First-principles data

Formula & Symmetry & System & Theory & Remark & Result \\
\hline
SnPt$_{3}$SSe$_{7}$ & P3m1, #156 & neutral missing Se atom ($\mathrm{v_{Se}}$) (site 4 of 7), 36-atom cell & r²SCAN+D3(BJ) & - & avg. 1NN radial relaxation around the defect (+ outward, − inward) -0.003 angstrom; greatest distance moved by any host atom 0.101 angstrom \\
ScPd6Ge2 & P-62m & - & DFT (r2SCAN) & - & C33 155.1 GPa; C44 52.46 GPa; Poisson's ratio (Hill) 0.374; speed of sound (longitudinal, polycrystalline) 4.540 km s⁻¹; transverse wave speed c$_{T}$ in a polycrystalline solid 2.036 km s⁻¹; Θ$_{D}$ (elastic) 274.6 K \\
Sc$_{3}$ZrGa$_{12}$ & P4/mmm, #123 & - & DFT (PBEsol) & - & DOS within ~0.4 eV of E$_{F}$ 0.360 states/eV per atom \\
M'-type YTaO$_{4}$ & - & Bi atom occupying a Ta lattice site ($\mathrm{Bi_{Ta}}$), 1 in 4 & DFT (r2SCAN) & - & substitution energy 8.24 eV \\
ZnAl$_{2}$Te$_{4}$ & P$\bar{4}$2m, #111 & Ni atom occupying an Al lattice site ($\mathrm{Ni_{Al}}$), 1 in 8 & hybrid DFT (HSE06) & - & total spin moment per cell 3 μ_B; maximum local spin moment 1.404 μ_B \\
Ir$_{7}$Al & Fm$\bar{3}$m, #225 & neutral antisite Ir on the Al sublattice ($\mathrm{Ir_{Al}}$), 32-atom cell, Al-rich & rev-vdW-DF2 & doubtful: it includes the strain energy of another functional's geometry & formation enthalpy 2.18 eV \\
CdZn$_{2}$Se$_{2}$Te(11$\bar{2}$0) surface & P3m1, #156 & 8.4 Å film & hybrid DFT (HSE06) & - & computed minimum direct band gap 2.479 eV \\
ZnInAlTe$_{4}$ & I$\bar{4}$, #82 & Ge atom occupying an Al lattice site ($\mathrm{Ge_{Al}}$), 1 in 5 & DFT-LDA & - & total spin moment per cell 0.952 μ_B; maximum local spin moment 0.177 μ_B \\